With DFT (PBE), we obtain for Hf2GeSiSe2 (P-4m2, tetragonal) (on the lattice of Hf2GeSiTe2) (remark: doubtful: it relaxed to a cell whose proportions differ from the given one's by over 8%) an electronic DOS in a window of about ±0.2 eV centered on the Fermi energy of 0.216 states/eV per atom.
With DFT (LDA), we obtain for TiHfB2 (P21/m, monoclinic) (+1% biaxial strain in the (001) plane) an atomic volume of 11.5 A^3/atom.